First-principles data

Within r2SCAN, B4 Ca1 Ru4 (P42/nmc) is found to have an unscreened free-carrier plasma energy ħω_p of 3.41 eV, a minimum unscreened ħω_p over polarizations of 3.00 eV, a lowest-energy plasmon of 21.53 eV, a Q_LSP (−ε′/ε″) at 633 nm of 0.09, a solar-weighted absorptance of an optically thick sample of 42 % and a light transmittance τ_v of a 10 nm layer of 22 %.
Ag4 Ga4 Zn3 (Pmmm) was studied in r2SCAN, where its unscreened free-carrier plasma energy ħω_p equals 7.18 eV, its minimum unscreened ħω_p over polarizations equals 5.85 eV, its lowest-energy plasmon equals 11.62 eV, its Q_LSP (−ε′/ε″) at 633 nm equals 1.3, its solar-weighted absorptance of an optically thick sample equals 18 % and its light transmittance τ_v of a 10 nm layer equals 18 %.
Within r2SCAN, Al2 Nb5 Sb1 (I4/mcm) is found to have an unscreened free-carrier plasma energy ħω_p of 2.57 eV, a lowest-energy plasmon of 19.02 eV, a solar-weighted absorptance of an optically thick sample of 44 %, a light transmittance τ_v of a 10 nm layer of 22 %, a spectral extent of optical hyperbolicity of 0.00 eV and an avg. Im ε_inter for λ from 800 to 2500 nm of 41.
Co1 In1 Ir1 Zr1 (F-43m) was studied in r2SCAN, where its unscreened free-carrier plasma energy ħω_p equals 3.37 eV, its lowest-energy plasmon equals 14.20 eV, its solar-weighted absorptance of an optically thick sample equals 53 %, its light transmittance τ_v of a 10 nm layer equals 23 % and its avg. Im ε_inter for λ from 800 to 2500 nm equals 19.
LaSc2Te4 (Cmcm) was studied in r2SCAN+rVV10, where its unscreened free-carrier plasma energy ħω_p equals 1.94 eV, its minimum unscreened ħω_p over polarizations equals 1.35 eV, its lowest-energy plasmon equals 15.82 eV, its solar-weighted absorptance of an optically thick sample equals 68 %, its light transmittance τ_v of a 10 nm layer equals 47 % and its spectral extent of optical hyperbolicity equals 0.00 eV.
Au1 Ni1 Se2 (R-3m) was studied in r2SCAN, where its unscreened free-carrier plasma energy ħω_p equals 2.76 eV, its minimum unscreened ħω_p over polarizations equals 1.16 eV, its lowest-energy plasmon equals 18.25 eV, its solar-weighted absorptance of an optically thick sample equals 58 %, its light transmittance τ_v of a 10 nm layer equals 37 % and its spectral extent of optical hyperbolicity equals 0.33 eV.
Ba2 Co4 Nd2 O11 (P2/m) was studied in r2SCAN+U, where its unscreened free-carrier plasma energy ħω_p equals 1.99 eV, its minimum unscreened ħω_p over polarizations equals 0.12 eV, its lowest-energy plasmon equals 21.11 eV, its solar-weighted absorptance of an optically thick sample equals 75 %, its light transmittance τ_v of a 10 nm layer equals 64 % and its spectral extent of optical hyperbolicity equals 0.53 eV.
Within r2SCAN, Nb3 V2 W4 (P-3m1) is found to have an unscreened free-carrier plasma energy ħω_p of 6.23 eV, a minimum unscreened ħω_p over polarizations of 5.88 eV, a lowest-energy plasmon of 14.97 eV, a Q_LSP (−ε′/ε″) at 633 nm of 0.10, a solar-weighted absorptance of an optically thick sample of 33 % and a light transmittance τ_v of a 10 nm layer of 17 %.
Within r2SCAN, Ga2 N1 Nb4 (Pbam) is found to have an unscreened free-carrier plasma energy ħω_p of 2.94 eV, a minimum unscreened ħω_p over polarizations of 1.92 eV, a lowest-energy plasmon of 18.52 eV, a solar-weighted absorptance of an optically thick sample of 45 %, a light transmittance τ_v of a 10 nm layer of 18 % and a spectral extent of optical hyperbolicity of 0.00 eV.
Ca1 Ga3 Mg9 (C2/m) was studied in r2SCAN, where its unscreened free-carrier plasma energy ħω_p equals 5.25 eV, its minimum unscreened ħω_p over polarizations equals 4.59 eV, its lowest-energy plasmon equals 11.76 eV, its Q_LSP (−ε′/ε″) at 633 nm equals 1.2, its solar-weighted absorptance of an optically thick sample equals 20 % and its light transmittance τ_v of a 10 nm layer equals 19 %.
Within r2SCAN, Ca1 Mg4 Sn5 (P4/mmm) is found to have an unscreened free-carrier plasma energy ħω_p of 7.98 eV, a minimum unscreened ħω_p over polarizations of 5.74 eV, a lowest-energy plasmon of 12.92 eV, a Q_LSP (−ε′/ε″) at 633 nm of 2.9, a solar-weighted absorptance of an optically thick sample of 18 % and a light transmittance τ_v of a 10 nm layer of 42 %.
Within r2SCAN, Y3Mg3RhAl2 (P-62m) is found to have an unscreened free-carrier plasma energy ħω_p of 3.33 eV, a minimum unscreened ħω_p over polarizations of 3.06 eV, a lowest-energy plasmon of 12.90 eV, a Q_LSP (−ε′/ε″) at 633 nm of 0.33, a solar-weighted absorptance of an optically thick sample of 40 % and a light transmittance τ_v of a 10 nm layer of 30 %.
Al9 Ir3 Mg2 (Cmcm) was studied in r2SCAN, where its unscreened free-carrier plasma energy ħω_p equals 3.55 eV, its minimum unscreened ħω_p over polarizations equals 2.84 eV, its lowest-energy plasmon equals 18.20 eV, its solar-weighted absorptance of an optically thick sample equals 44 %, its light transmittance τ_v of a 10 nm layer equals 30 % and its spectral extent of optical hyperbolicity equals 0.00 eV.
P1 Sb2 Sn4 (R-3m) was studied in r2SCAN+rVV10, where its unscreened free-carrier plasma energy ħω_p equals 4.95 eV, its minimum unscreened ħω_p over polarizations equals 3.66 eV, its lowest-energy plasmon equals 14.92 eV, its Q_LSP (−ε′/ε″) at 633 nm equals 0.73, its solar-weighted absorptance of an optically thick sample equals 23 % and its light transmittance τ_v of a 10 nm layer equals 10 %.
Within r2SCAN, CeGa (Cmcm) is found to have an unscreened free-carrier plasma energy ħω_p of 2.46 eV, a minimum unscreened ħω_p over polarizations of 2.06 eV, a lowest-energy plasmon of 12.80 eV, a Q_LSP (−ε′/ε″) at 633 nm of 0.04, a solar-weighted absorptance of an optically thick sample of 47 % and a light transmittance τ_v of a 10 nm layer of 27 %.
Within r2SCAN+rVV10, Ba4 Bi5 Pd2 (P2/m) is found to have an unscreened free-carrier plasma energy ħω_p of 2.76 eV, a minimum unscreened ħω_p over polarizations of 1.86 eV, a lowest-energy plasmon of 10.04 eV, a solar-weighted absorptance of an optically thick sample of 52 %, a light transmittance τ_v of a 10 nm layer of 38 % and a spectral extent of optical hyperbolicity of 0.00 eV.